Crystal	Space group	System	Method	Result
tetragonal RuNiAl3 intermetallic	I4mm	-	PBE	atomic volume 13 Å³ per atom
orthorhombic zirconium titanium silicide (ZrTi3Si8)	C222	ε_biax = +1% in the (001) plane	PBE	near-Fermi-level density of states (DOS, window half-width ≈ 0.4 eV) 0.368 states/eV per atom; ΔE vs. the undeformed cell 3.137 meV atom⁻¹; ⟨σ∥⟩ (tension positive) 3.368 GPa
tetragonal hafnium zirconium nitride (Hf4ZrN5)	I4/mmm	(001) biaxial strain, ε∥ = +2%, ε⊥ = 0	PET-MAD-S 1.6 (machine-learned potential)	ΔE vs. the undeformed cell 16.15 meV atom⁻¹; ⟨σ∥⟩ (tension positive) 10.43 GPa
tetragonal ZrOS	-	-	PBEsol	conduction-band effective mass 0.40 m0
Hf2TiWSi8	C222	+1.12% shear strain between [001] and [100]	PBE	near-Fermi-level density of states (DOS, window half-width ≈ 0.4 eV) 0.305 states/eV per atom; ΔE vs. the undeformed cell 0.641 meV atom⁻¹; σ_shear 1.245 GPa
hexagonal Si3N4	P6_3/m	pressure: 20 GPa, input structure: P63/m	PET-MAD-S 1.6 (machine-learned potential)	enthalpy relative to the I-43d phase 3.69 meV atom⁻¹
Al5As2Sb3	I-4m2	+1.5% biaxial strain in the (001) plane	HSE06	calculated band gap Eg 1.4 eV
tetragonal chromium manganese tin oxide (CrMnSnO6)	P4_2nm	-	PBE+U	lattice parameter a 4.591 angstrom; unit cell dimension c 9.184 angstrom
hexagonal LaPd5 intermetallic	P6/mmm	in the LaNi5 lattice	PBE	near-Fermi-level density of states (DOS, window half-width ≈ 0.2 eV) 0.613 states/eV per atom
trigonal vanadium tin selenide (VSnSe4)	P3m1	-	LDA	near-Fermi-level density of states (DOS, window half-width ≈ 0.2 eV) 0.441 states/eV per atom; spin polarisation in the vicinity of the Fermi level 65.62 %; largest local magnetic moment (spin contribution) 1.179 μ_B
orthorhombic titanium palladium aluminum iodide (TiPd4AlI2)	Imm2	ε_biax = +1.2% in the (001) plane	PBE+D3(BJ)	maximum first-shell bond length around palladium 2.864 angstrom; out-of-plane strain ε⊥ for the (001) orientation -1.606 %
cubic CuAl3 intermetallic	Pm-3m	-	PET-OMAD-S (machine-learned potential)	modulus of rigidity (Hill average) 33.77 GPa; Young's modulus (Voigt–Reuss–Hill average) 89.42 GPa; energy relative to the P-3m1 phase -1.96 meV atom⁻¹; νH 0.324; speed of sound (longitudinal, polycrystalline) 5.638 km s⁻¹; transverse acoustic velocity vT in polycrystalline form 2.878 km s⁻¹